With DFT-r2SCAN, we obtain for orthorhombic Ir5Ti6W (space group Cmmm, orthorhombic) a heat of formation of -0.8 eV atom⁻¹.
Calculations on Sr2Ca2NiCo3 (space group Pm) (2 + 2 superlattice) with DFT-PBEsol yield a heat of formation of 0.2 eV atom⁻¹.
With optPBE-vdW, we obtain for trigonal CdSn2Te4Zn (space group P3m1, trigonal) (1/1 superlattice) a heat of formation of -0.2 eV atom⁻¹.
With MACE-MPA-0 (machine-learned potential), we obtain for tetragonal CdGa2Ti (space group P4/mmm, tetragonal) a heat of formation of -0.2 eV atom⁻¹.
With DFT-PBEsol, we obtain for CaMg2S3 (space group P-3m1) a heat of formation of -1.7 eV atom⁻¹.
With SevenNet-0 (machine-learned potential), we obtain for rhombohedral Cu5Sn (space group R32, rhombohedral) a heat of formation of 0.0 eV atom⁻¹.
With DFT-r2SCAN, we obtain for triclinic AlGaGe4Ni4Si2 (space group P1, triclinic) (1/1 superlattice) a heat of formation of -0.3 eV atom⁻¹.
Calculations on CrB-type GeY with DFT-PBEsol yield a heat of formation of -1.0 eV atom⁻¹.